First-principles data

rev-vdW-DF2 predicts that Ru(cyclo[CCHCHCHCHCH])(tmm) adsorbed on Ru(0001) (tmm: trimethylenemethane) has an adsorbate net charge from Bader charge analysis of -0.92 e, an adsorption-induced work function shift Δφ for a surface area of 1.59 nm² per adsorbate of -1.03 eV and an ω_max of the adsorbate (harmonic) of 3061 cm⁻¹.